Calculated properties

BaCd(CO3)2 (P2_1/m, No. 11)
functional: DFT (r2SCAN)
enthalpy of formation: -1.95 eV/atom

Mg2ZrBr6 (P-3m1, No. 164)
functional: r²SCAN+rVV10
remark: the magnetic order is undecided
maximum local magnetic moment: 0.42 μ_B
saturation magnetisation μ_0M_s: 0.00 T
absolute DOS spin polarization at EF: 0.0 %
energetic preference for ferromagnetism over the lowest-lying alternative ordering: -5 meV per magnetic atom

BaIrO3 (Pnma)
functional: DFT (PBE)
mass per unit volume: 8.15 g/cm³
E_compound − E_competing phases: -12 meV per atom
cohesive energy per atom: 5.36 eV/atom
density of states at the Fermi level: 0.61 per eV per atom
lab value: BaIrO3 (5H, C2/m): density = 9.08 g/cm³ (crystallographic density)

chalcopyrite AgAlS2 (I-42d)
functional: DFT (r2SCAN)
mass per unit volume: 3.90 g/cm³
E_compound − E_competing phases: -81 meV per atom
lab value: density = 3.94 g/cm³ (chalcopyrite)